Crystal  Symmetry  Case  Theory  Remark  Result
clean strained-Si (001) surface (2×1, −3.0% in-plane strain)  -  reaction SiH4(g) → SiH3* + H* (dissociative adsorption) at the two atoms of one dimer (bare Si and bare Si), surface supercell of 2.22 nm²  rev-vdW-DF2//r²SCAN+rVV10  r2SCAN+rVV10 missed its lab check on barriers  activation barrier from the adsorbed state 0.38 eV; transition state energy with respect to the isolated reactants 0.01 eV; ΔE‡_rev 1.99 eV
cubic Al  Fm$\bar{3}$m  vacancy-assisted diffusion of substitutional vanadium on Al sites, path: the lowest for long-range travel  r²SCAN  the same calculation in PBEsol missed its lab check  volume of migration, defined as +∂E$_{m}$/∂p 4.7 Å³; lowest slope of migration energy vs. tensile biaxial strain in the (111) plane among hop orientations -48 meV/%; rate of change of the diffusion barrier with equibiaxial tensile strain in the (111) plane, highest value over orientations -16 meV/%; smallest signed change in migration barrier per unit tensile strain over all orientations, uniaxial stress along [100] -79 meV/%; highest change in migration barrier per unit tensile strain over all orientations, uniaxial stress along [100] 26 meV/%
cubic Mo  Im$\bar{3}$m  free-standing 3.94 nm thick (100) film, 25 atomic layers thick, [011] transport direction, T = 300 K  PBEsol on rescaled r²SCAN geometries  not checked against measurements  ballistic conductance per unit width G/W 42.6 G₀/nm; area-specific ballistic conductance G$_{bal}$/A 0.844 ×10¹⁵ S/m²; ballistic conductance per unit area relative to bulk 0.684; conductivity relative to bulk at the same constant relaxation time 0.452
reaction Cu(acac)2* → Cu(CH3C(O)CHC(CH2)O)(acac)* + H* on Al-terminated θ-CuAl2(001) precovered with 1.1 acac per nm²  -  1.83 nm² cell, acac: acetylacetonate  harmonic transition-state theory on r²SCAN+rVV10//rev-vdW-DF2  the same calculation in rev-vdW-DF2 missed its lab check on clean surfaces' barriers; may be too fast, as any rise to the separated fragments isn't counted  log₁₀ of the reaction probability per gas-surface collision at 300 °C, without blocking by the layer 0.0
gaseous ZrO(OH)2  -  name: dihydroxooxozirconium  ωB97M-V//ωB97X-D3(BJ)  not checked against measurements  vertical ionization potential 10.51 eV; adiabatic ionisation potential (AIP) 9.34 eV; vertical electron affinity 0.83 eV; EA_adiab 1.00 eV; vertical electron detachment energy of the anion 1.14 eV
amorphous SiO$_{2}$ dried to 1.4 free OH per nm², with strained Si atoms exposed  -  HfCl4 adsorbed on a full inhibitor layer of aniline (bound by aniline → C6H6N* + H*; 1.4 per nm²), less one molecule per cell,, supercell area of 1.45 nm²  transition-state theory on optB88-vdW//r²SCAN+rVV10  not checked against measurements; one patch of a glass that a learned potential made; the slab has a lower form; with estimated vibrations  Arrhenius E$_{a}$ for molecular desorption at 250 °C 1.29 eV; log10 of the molecular desorption rate constant in s⁻¹ at 150 °C 2.1; log10 of the molecular desorption rate constant in s⁻¹ at 250 °C 5.1; log10 of the molecular desorption rate constant in s⁻¹ at 350 °C 7.1
non-crystalline InGaZnO$_{4}$  -  In atom (bonded to 5 O; 3.91 Å from the defect) at interstitial H (charge -1; as H on metal; nearest metals Zn at 1.8 Å, In at 2.0 Å, Ga at 2.8 Å, Ga at 3.1 Å and In at 3.2 Å)  HSE06 on r²SCAN geometries  such values missed their lab check, which had only other elements; a learned potential made the glass; usually not the lowest form at this charge  ¹¹⁵In nuclear quadrupole coupling constant (C_Q) -187 MHz
fcc Pt  -  Ru$_{Pt}$ center  PBEsol  this method missed its lab check  Ω$_{rel}$ -1.7 Å³; rate of change of formation energy with (111) in-plane biaxial tensile strain 25 meV/%; strain derivative of the defect formation energy under uniaxial tension along [100] 5 meV/%
Zn/Zr co-doped rocksalt AlN with 8.33% Zn and 8.33% Zr on the cation sites  -  fully relaxed, single Al$_{40}$Zn$_{4}$Zr$_{4}$N$_{48}$ SQS  LDA  the same calculation in r2SCAN+rVV10 missed its lab check  energy relative to the wurtzite phase 197.9 meV per formula unit
a free-standing (100) film of 2 cation layers cut from polar orthorhombic (Pca21) Hf0.5Zr0.5O2  -  polar axis c, Hf and Zr in alternate planes, with 2 H2O taken up on each face per 26 Å² cell  r²SCAN+rVV10  not checked against measurements  vertical distance from cation layer 1 to cation layer 2, counted from the surface with positive bound charge 2.674 angstrom
YIr2Si2  I4/mmm  r2SCAN structure  HSE06  -  G/A (ballistic) across (001) 0.509 ×10¹⁵ S/m²; G/A (ballistic) across (100) 0.365 ×10¹⁵ S/m²; G/A (ballistic) across (110) 0.349 ×10¹⁵ S/m²; G/A (ballistic) across (101) 0.393 ×10¹⁵ S/m²; G/A (ballistic) across (111) 0.373 ×10¹⁵ S/m²
Ce-doped polar orthorhombic ZrO$_{2}$ (Pca2₁) with Ce on 6.25% of cation sites  -  film orientation (111), -1% biaxial strain, single quasi-random Zr$_{30}$Ce$_{2}$O$_{64}$ supercell, lowest unconstrained path located for switching 32 formula units  PBEsol  not checked against measurements  ΔE$_{sw}$ (switching barrier) 24.9 meV per formula unit
acid hydrolysis of the Ge–O bond in the GeO$_{2}$ cluster model Ge(OH)F$_{2}$-OGe(OH)$_{3}$ by aqueous H$_{3}$O⁺  -  associative attack at 1 molar etchant, with 3 more water molecules included explicitly  LC-ωPBE-D3(BJ)/SMD//B3LYP-D4  this method missed its lab check; probably too high, as the hydronium must stay beside the bond  reactant-complex free energy at 25 °C, referenced to the free reactants 31.4 kJ mol⁻¹; ΔG of TS1 for Ge-O bond formation at 25 °C with respect to the separate reactants 50.8 kJ mol⁻¹; Gibbs free energy of the first intermediate (adduct) relative to the separated reactants at 25 °C 24.5 kJ mol⁻¹; free energy of the second transition state (formation of the Ge–O bond) relative to the isolated reactants at 25 °C 60.3 kJ mol⁻¹; ΔG of the second intermediate vs. separated reactants (adduct, 25 °C) 20.4 kJ mol⁻¹; Gibbs free energy of the third intermediate (adduct) relative to the separated reactants at 25 °C 25.3 kJ mol⁻¹
free pair of neutral neon and copper atoms  -  neon projectile, copper target at rest, energies in the laboratory system, classical scattering by the repulsive branch of the lowest state identified  scalar-relativistic r²SCAN  not checked against measurements  nuclear stopping power per unit atomic number density at 132 eV 124 eV Å²; nuclear stopping power per unit atomic number density at 395 eV 213 eV Å²; nuclear stopping power per unit atomic number density at 1318 eV 336 eV Å²; nuclear stopping power per unit atomic number density at 3953 eV 466 eV Å²
the gas-phase dissociative ionization e⁻ + GaHCl → GaH⁺ + Cl + 2 e⁻  -  -  B2GP-PLYP-D3(BJ)//ωB97X-D3(BJ)  not checked against measurements  thermodynamic threshold energy at 0 K 11.29 eV
CO$_{2}$ adsorbed on hydroxylated monoclinic ZrO$_{2}$($\bar{1}$11) with 4.5 × 10¹⁴ bridging OH per cm²  -  coverage 0.75 × 10¹⁴ cm⁻², molecular state  r²SCAN+rVV10  a bond of the surface opens  surface distortion energy 1.25 eV; E$_{def}$(adsorbate) 2.29 eV; interaction energy between the deformed adsorbate and the deformed surface -4.70 eV; non-local van der Waals contribution to the adsorption energy -0.23 eV; change in zero-point energy upon adsorption 0.07 eV; ω$_{max}$ of the adsorbate (harmonic) 1670 1/cm
monoclinic HfO$_{2}$  P2$_{1}$/c  Se$_{O}$ center, net charge +2, at the O lattice position having 3 Hf atoms 2.04 to 2.14 Å away  r²SCAN  -  O Bader charge (one atom, 2.3 Å from the defect center) -1.16 e; average net Bader charge of 2 hafnium atoms at a distance of 2.4 Å from the defect centre 2.54 e; O Bader charge (one atom, 2.5 Å from the defect center) -1.26 e; O Bader charge (one atom, 2.7 Å from the defect center) -1.37 e; Hf Bader charge (one atom, 2.8 Å from the defect center) 2.62 e; average net Bader charge of 2 oxygen atoms at a distance of 2.8 Å from the defect centre -1.33 e
orthorhombic Pt$_{2}$MgCa$_{2}$  Immm  -  RPBE + Boltzmann transport  the same calculation in r2SCAN missed its lab check  EMFP at 295 K, ∥ a (ρλ product / phonon-limited resistivity) 17.0 nm; EMFP at 295 K, ∥ b (ρλ product / phonon-limited resistivity) 16.6 nm; phonon-limited electron mean free path at 295 K along the c axis, calculated as ρλ divided by the phonon-limited resistivity 17.0 nm; current-weighted average electronic mean free path in the a direction at 295 K 18.1 nm; current-weighted electron mean free path along the b axis at 295 K 18.3 nm; current-weighted electron MFP along c at 295 K 18.9 nm
4H-SiC  -  Ca$_{Si}$ center, quasi-cubic Si site, spin moment 2 μB in charge state 0 and 1 μB in charge state -1  HSE06  the spin is unsure; such values missed their lab check  Franck–Condon relaxation energy in charge state 0 after a vertical transition from charge state -1 0.36 eV; Huang-Rhys parameter for charge state 0, from the relaxed geometry of charge state -1 6.5; 1D effective phonon energy ħΩ, charge 0, 0/-1 CCD 47 meV; Franck–Condon relaxation energy in charge state -1 after a vertical transition from charge state 0 0.39 eV; Huang-Rhys parameter for charge state -1, from the relaxed geometry of charge state 0 6.8; 1D effective phonon energy ħΩ, charge -1, 0/-1 CCD 49 meV
Cl-covered Si(001)-2×1  -  reaction GeH4(g) + Cl* → GeH3* + HCl(g) (exchange with a surface group; the two bonds swap partners) at a surface Ge atom next to Ge, 2.36 nm² cell  ωB97M-V//r²SCAN+rVV10  not checked against measurements; includes a rearrangement after desorption  energetic span δE, max(E$_{j}$ − E$_{i}$) with state j after state i, desorption included 1.59 eV
CF adsorbed on Ru(0001) precovered with 1 ML H in fcc hollows  -  coverage 0.99 × 10¹⁴ cm⁻², molecular state  rev-vdW-DF2  not checked against measurements; at best metastable, as a reacted form is lower in r2SCAN+rVV10; a bond of the surface opens  adsorbate binding energy E$_{b}$ (more negative = stronger binding) -4.17 eV
cubic Nb  Im$\bar{3}$m  under (112)[$\bar{1}$$\bar{1}$1] shear, all other stress components relaxed  r²SCAN  the structure may change to another form before the highest stress  strain normal to the shear plane at 2.4% shear strain -1.8 %; strain normal to the shear plane at 3% shear strain -2.3 %; strain normal to the shear plane at 3.5% shear strain -2.4 %; strain normal to the shear plane at 5.2% shear strain -2.4 %; strain normal to the shear plane at 7% shear strain -2.2 %; strain normal to the shear plane at 10.5% shear strain -1.8 %
tetragonal HfSiO$_{4}$  I4$_{1}$/amd  V$_{Si}$ center, charge -4, atom: Hf with 8 O at 2.05 to 2.32 Å, 2.8 Å from the defect  r²SCAN  -  net Bader charge on Hf in the ground state 2.67 e; change in Hf Bader charge relative to the perfect crystal -0.07 e
SiMe3(OEt) adsorbed on TiN(111), with a full layer of O in the places of the next N, and H on one O in three  -  coverage 1.08 × 10¹⁴ cm⁻², molecular state  r²SCAN+rVV10  not checked against measurements; an idealized termination  adsorbate binding energy E$_{b}$ (more negative = stronger binding) -1.00 eV
NH$_{2}$/NH-terminated β-Si$_{3}$N$_{4}$(0001) (6.0 NH$_{2}$ nm⁻², 6.0 NH nm⁻²)  -  band of the antisymmetric deformation of CH3 bonded to O (mixed with the antisymmetric deformation of CH3 bonded to C; 2 modes per cell) at the reacting site after the step N-H* + Hf(MeCp)2Me(OMe) → N-Hf(MeCp)2(OMe)* + CH4, simulation cell of 1.5 nm²  PBEsol  such values missed their lab check in r2SCAN+rVV10; the product may have lower forms  intensity-weighted mean harmonic frequency 1412 1/cm
gas-phase reaction CH3C(CH2)OH → CH3CCH + H2O  -  -  PBE0-D3(BJ)  not checked against measurements  reaction enthalpy Δ$_{r}$H at T = 298 K 140.6 kJ mol⁻¹; ΔS$_{reaction}$ (T = 298 K, P = 1 bar) 149 J/(mol K)
anatase TiO$_{2}$  I4$_{1}$/amd  Se$_{O}$ center  DD-RSH-CAM  -  E(+2/0) - E$_{VBM}$ 3.21 eV; E$_{CBM}$ - E(+2/0) 1.45 eV
pseudomorphic Re on clean TaC(100)  -  film thickness of 2 monolayers  r²SCAN+rVV10  -  WF 4.51 eV; shortest distance between the first layer and substrate C atoms 2.07 angstrom; Bader charge q per atom, first atomic layer 0.12 e; abs(m$_{s}$) per atom in the topmost layer, Hirshfeld partitioning 0.00 μB; top-layer d-band centroid relative to the Fermi energy -0.94 eV
hexagonal GaN  -  Tc on Ga's site, net spin 2 μB at charge +2 and 1 μB at charge +1  r²SCAN  such barriers missed their lab check, and real ones can be far lower  Marcus electron-capture barrier, q = +2 0.26 eV; classical barrier for hole capture at charge state +1 (configuration-coordinate diagram) 0.27 eV; Marcus-theory energy barrier to hole capture, initial charge +1 0.27 eV
intermediate in the aqueous cleavage of the Si-O bond of Si(OSiH3)3-OH (a cluster model of SiO2) by H3PO4 with H3O⁺  -  3 further explicit waters, etchant at 1 mol/L, its parts already together, associative path; at this point: adduct  ωB97M-V/SMD//B3LYP-D4  -  Si-O Wiberg bond order (bond to the leaving group) 0.35; charge of the central Si in Knizia's intrinsic atomic orbital scheme 1.88 e; IAO charge on the leaving O -0.69 e
sapphire (Al$_{2}$O$_{3}$)  -  Mo$_{i}$ center, lowest formation energy configuration for each q  r²SCAN  not checked against measurements  E(+1/0) - E$_{VBM}$ 5.22 eV; pressure coefficient of ε(+1/0) − E$_{V}$ -1 meV/GPa; shift per unit pressure of the (+1/0) trap depth measured from the conduction band edge, E$_{C}$ − E$_{T}$ 50 meV/GPa
cleavage of the Si–Si bond in the Si cluster model SiH(SiH$_{3}$)(OH)-SiH$_{3}$ by aqueous HF$_{2}$⁻  -  associative attack at 1 molar etchant, with 3 more water molecules included explicitly  PBE0-D3(BJ)/SMD//B3LYP-D4  this method missed its lab check  relative free energy of the product complex (PC) at 25 °C, with the sum of the isolated reactants set to zero -72.8 kJ mol⁻¹